Computed values

- Na2AuP [Cmcm], temperature: 600, bands: hse06, doping: 19: Boltzmann transport with scattering in proportion to the density of states (r2SCAN's bands fitted to HSE06's, with spin-orbit coupling) Seebeck coefficient α at 600 K for 10¹⁹ cm⁻³ electron doping with relaxation time τ ∝ 1/DOS -207 uV/K, p-type Seebeck coefficient S (10¹⁹ cm⁻³, 600 K, DOS-proportional scattering) 270 uV/K